Computed values

Compound, Space group, Case, Theory, Remark, Result
Cu2PbBaSe2F2, P4mm, -, MS-PBEl, -, 50th-percentile optical transition energy 4.412 eV
In3Al2Sb3As2, Cm, -, r²SCAN, -, 50th-percentile optical transition energy 3.654 eV
SbF3, Ama2, -, r2SCAN+rVV10, doubtful: it relaxed to a cell whose proportions differ from the given one's by over 8%, 50th-percentile optical transition energy 8.241 eV
stannite copper zinc germanium sulfide, I-42m, +3% shear strain between [001] and [100], r²SCAN, -, 50th-percentile optical transition energy 5.103 eV; total energy per atom referenced to zero strain 2.644 meV per atom; shearing stress 1.545 GPa
GaCuZn2Se4, Fmm2, -, Hartree-Fock, -, 50th-percentile optical transition energy 13.74 eV
GeHfO3, Pm-3m, -, r²SCAN, doubtful: two programs disagree under PBEsol, 50th-percentile optical transition energy 4.882 eV
gold(III) chloride (AuCl3), P21/c, "+2.25% biaxial strain in the (001) plane, other dimensions held", r2SCAN+D3(BJ), -, 50th-percentile optical transition energy 4.665 eV
TiS2O6, P-3m1, on the lattice of ZrS2O6, r2SCAN+D3(BJ), -, 50th-percentile optical transition energy 4.567 eV
beta-copper gallium oxide, -, -, mBJ, -, 50th-percentile optical transition energy 6.084 eV
Bi6O8Te, R-3, -, r²SCAN, -, 50th-percentile optical transition energy 4.802 eV
ordered CdPbSe1.5Te0.5, P3m1, -, GGA-PBEsol, -, 50th-percentile optical transition energy 3.775 eV; orientationally averaged effective hole mass (harmonic average) 0.343 m0
CsCl-type strontium telluride, -, at 3 GPa, HSE06+BSE, -, 50th-percentile optical transition energy 4.418 eV